crystal  symmetry  theory  calculated band gap with SOC [eV]
Sr2Mg12Sn7  P-6  r2SCAN meta-GGA  0.00
Hf3Ru2Au  P4/mmm  r2SCAN meta-GGA  0.00